Within LAK on r2SCAN geometries, an O atom (bonded to 1 In and 2 Ga; 2.48 Å from the defect) at interstitial H (charge -1; as a hydroxyl; nearest metals Ga at 2.5 Å, Ga at 2.6 Å, Zn at 2.6 Å, Ga at 2.8 Å and Zn at 2.9 Å) in a-InGaZnO4 model prepared by cooling at 270 K/ps (remark: such values missed their lab check; a learned potential made the glass; it may ionize in a larger cell; metals trap two of the electrons, and in HSE06 such forms are almost never as stable as charge +1) is found to have a ¹⁷O NMR quadrupolar coupling parameter C_Q of 4.60 MHz.